Computed values

| crystal | symmetry | system | method | remark | result | experiment |
|---|---|---|---|---|---|---|
| ReSSe | P6<sub>3</sub>mc, no. 186 | - | PBE+D3(BJ) | - | formation energy -0.3 eV atom⁻¹ | - |
| InGa<sub>3</sub>O<sub>6</sub> | Cm, no. 8 | -1% uniaxial strain along [100] | PET-OMat-S+D3(BJ) (machine-learned potential) | - | mean atomic volume 12 Å³/atom | - |
| InScN<sub>2</sub> | P3m1, no. 156 | P3m1 order with 25% unlike pairs | LDA | - | mean atomic volume 14 Å³/atom | - |
| Ga4PAs3 | Pmm2 | - | PET-MAD-S 1.6 (machine-learned potential) | - | mean atomic volume 22 Å³/atom | - |
| Ag<sub>5</sub>CuSn<sub>2</sub> | Pm, no. 6 | +2% uniaxial strain along [010] | r2SCAN | - | density of states within about 0.4 eV of the Fermi energy 0.263 states/eV per atom; uniaxial tensile stress (negative in compression) 1.346 GPa | - |
| copper (Cu) | Fm-3m, no. 225 | - | PBE | doubtful | density 8.860 g cm⁻³ | density = 8.92 g/cm³ (annealed) |
| In<sub>4</sub>S<sub>3</sub>Se<sub>3</sub> | R32, no. 155 | -3.6% biaxial strain in the (10-10) plane | PET-MAD-S 1.6 (machine-learned potential) | - | E<sub>strain</sub> 18.43 meV per atom; average in-plane stress (σ<sub>xx</sub> + σ<sub>yy</sub>)/2 (tensile > 0) -3.352 GPa | - |
| SnMo3Se2Te6 | Imm2 | - | rVV10 | - | mean atomic volume 26 Å³/atom | - |
| Cs<sub>2</sub>PtH<sub>3</sub>F<sub>3</sub> | Fmm2, no. 42 | - | PET-MAD-S 1.6 (machine-learned potential) | - | mean atomic volume 20 Å³/atom | - |
| Sr3V2ReO9 | C2 | - | PBE+U | - | calculated k-mesh bandgap (can be wider than the actual bandgap, values under 0.1 eV given as 0) 0.00 eV | - |
| LaYH<sub>6</sub>O<sub>6</sub> | P-6, no. 174 | -1.2% biaxial strain in the (0001) plane | PBE | - | direction-averaged hole mass m<sub>h</sub> (harmonic mean) 1.026 mₑ | - |
| Mn2PdCdSb2 | R3m | - | PET-OMat-S (machine-learned potential) | not the ground state | G<sub>Hill</sub> 7.67 GPa; Hill-averaged Young's modulus 22.13 GPa; elastic modulus C<sub>11</sub> 79.35 GPa; elastic modulus C<sub>12</sub> 51.62 GPa; elastic modulus C<sub>13</sub> 57.97 GPa; elastic modulus C<sub>33</sub> 76.93 GPa | - |
| CSiO<sub>4</sub> | C2, no. 5 | - | PBE | - | formation energy -1.8 eV atom⁻¹ | - |
| PdMnSb | I-4m2, no. 119 | - | SCAN | not the ground state; doubtful: it includes the strain energy of another functional's geometry | formation energy -0.5 eV atom⁻¹ | - |
| lanthanum aluminate (LaAlO<sub>3</sub>) | Imma, no. 74 | - | PET-MAD-S 1.6 (machine-learned potential) | - | energy relative to the R-3c phase 0.09 meV per atom | - |
| TaC | P3m1 | at 6 GPa | PBEsol | - | density of states within about 0.4 eV of the Fermi energy 0.397 states/eV per atom | - |